gaseous Ca(allyl), name: (allyl)calcium; binary-encounter-Bethe (BEB) theory on G0W0 levels//ωB97X-D3(BJ) (remark: not checked against measurements); electron energy at the peak of the ionisation cross section 54 eV
cubic MgO [Fm3̄m, no. 225], rhodium substituting for magnesium (RhMg), charge 0, spin 1/2, about D4h symmetry, nucleus: Mg with 6 O at 2.09 to 2.13 Å, 2.98 Å from the atom with the most spin, mean of 8 alike; r2SCAN on HSE06 geometries (remark: the isotropic part lacks core polarization); isotropic hyperfine constant a(²⁵Mg) 0.45 MHz; b(²⁵Mg) = (A∥ − a)/2 -0.14 MHz